Computed values

Formula  Symmetry  System  Method  Result
TiWC2  #123  -  r2SCAN meta-GGA  calculated band gap 0.0 eV
W2Be2C3  #194  -  r2SCAN meta-GGA  bulk modulus 322 GPa
SbB2O3F3  #1  -  r2SCAN+rVV10  volume 12 Å³/atom
Mg3Ru2In5  #6  -  r2SCAN meta-GGA  density 6.94 g/cm³; energy above competing phases 112 meV/atom; cohesive energy 3.05 eV/atom; states at Fermi level 0.36 per eV per atom
Cu2ZnMn(AsO4)2  #11  -  r2SCAN+U  largest atomic moment 4.22 μB; magnetisation 0.00 T; lead of parallel spins over the best other order -3 meV per magnetic atom
RbLi(NO3)2  #113  -  r2SCAN meta-GGA  density 1.80 g/cm³; energy above competing phases 68 meV/atom; cohesive energy 3.87 eV/atom
Ba2PF  Pca21  -  r2SCAN meta-GGA  volume 30 Å³/atom
Sc3B4C  #12  -  r2SCAN meta-GGA  cohesive energy 6.33 eV/atom; states at Fermi level 0.303 per eV per atom
BaLa2Ga2As4  P-1  -  r2SCAN meta-GGA  density 5.63 g/cm³; cohesive energy 4.24 eV/atom
HfTiMnC  #107  -  r2SCAN meta-GGA  calculated band gap 0.0 eV
Fe3GaO6  #33  -  r2SCAN+U  volume 11 Å³/atom
SrYGaTe4  P21/m  -  r2SCAN meta-GGA  volume 37 Å³/atom
CuAl2B2  #127  -  GGA-PBEsol  net moment 0.0 μB/atom
PdSiS3  C2/m  start: r²SCAN  GW (G₀W₀@r2SCAN)  calculated band gap 2.3 eV
VSnAs2  #59  -  r2SCAN+rVV10  density 6.64 g/cm³; energy above competing phases 57 meV/atom; cohesive energy 3.96 eV/atom; states at Fermi level 0.36 per eV per atom
NiSc2O4  P-1  -  r2SCAN+U  volume 11 Å³/atom
Na8MgIn6TiS16  #10  -  HSE06 hybrid DFT  energy of formation -1.1 eV/atom
MgScZrN3  C2/m  -  r2SCAN meta-GGA  energy of formation -1.8 eV/atom
ScInSb2  #10  -  r2SCAN+rVV10  calculated band gap 0.0 eV
Ta3N2  #194  -  r2SCAN meta-GGA  volume 12 Å³/atom
GeS2(001) surface  #137  -  r2SCAN meta-GGA  surface energy 0.0 J/m2
BaAu2Ge  I-42d  (101) surface  r2SCAN+rVV10  surface energy 0.3 J/m2
Cs2NiCoO4  C2  -  r2SCAN+U  bulk modulus 55 GPa
CsAgF3  #140  -  r2SCAN meta-GGA  energy of formation -2.1 eV/atom